Computed values

We ran GGA-PBE on vacancy-ordered double perovskite rubidium hexachlorotitanate in Fm-3m and found that its length of lattice vector a is 10.25 Å, its volumetric mass density is 2.661 g/cm3, its mean distance to the closest neighbouring atom is 2.644 Å and its shortest interatomic distance is 2.362 Å. In experiments on it, a = 9.94 Å (K2PtCl6 type (J1_1)) and the density is 2.92 g/cm³ (298 K).

We ran PW91 on neutral Zr(i) in ordered Zr0.25Ti0.75O2 in Pm (24-atom supercell) (remark: doubtful: the moment doesn't fit the electron count, so bands are partly filled on this k-mesh) and found that its total magnetization of the cell is 1.778 μ_B and its highest spin magnetic moment among all atomic sites is 0.345 μ_B.